Task: estimate the hybrid DFT (HSE06) result for Se on Ge's site in diamond-cubic Ge (space group Fd-3m) (in its lowest form at each charge).
Answer: isotropic elastic dipole in charge state +2 with the Fermi level at the VBM (positive for lattice expansion) 4.3 eV

Task: estimate the DFT (PBEsol) result for the point defect Co_i in zinc-blende ZnS (space group F-43m, cubic) (in the lowest-energy configuration along its migration path) (remark: not checked against measurements).
Answer: isotropic elastic dipole in charge state +1 with the Fermi level at the VBM (positive for lattice expansion) 3.4 eV

Q: What does DFT (r2SCAN) give for Cu on Cd's site in zinc-blende CdTe (space group F-43m) (in its lowest form at each charge) (remark: not checked against measurements)?
A: The isotropic elastic dipole in charge state -1 with the Fermi level at the VBM (positive for lattice expansion) is -6.3 eV.

Task: estimate the hybrid DFT (HSE06) result for Tc on In's site in zinc-blende InP (space group F-43m) (in its lowest form at each charge).
Answer: triply degenerate eigenvalue of the elastic dipole tensor (q = 0, > 0 for dilatation of the crystal) -6.8 eV

Q: What does DFT (r2SCAN) give for the point defect W_i in zinc-blende Si0.5Ge0.5 (atomically ordered alloy, minimum-energy site along the migration pathway) (remark: not checked against measurements)?
A: The triply degenerate eigenvalue of the elastic dipole tensor (q = 0, > 0 for dilatation of the crystal) is 2.7 eV.